Simulation summary

Q: What does r2SCAN give for a sheet of Sn$_2$PtSSe$_5$ (biaxial strain ε$_∥$ = +1.5%) (remark: doubtful)?
A: The electron affinity is 4.79 eV.

Q: What does HSE06@PBE give for a sheet of Sb$_2$Te$_3$ (biaxial strain ε$_∥$ = +1%)?
A: The electron affinity is 4.32 eV.

Q: What does BLYP give for a sheet of Mo$_3$S$_5$Te (remark: doubtful)?
A: The electron affinity is 4.67 eV.

Q: What does PBEsol give for a sheet of AsSbS$_3$ (remark: doubtful)?
A: The electron affinity is 5.08 eV.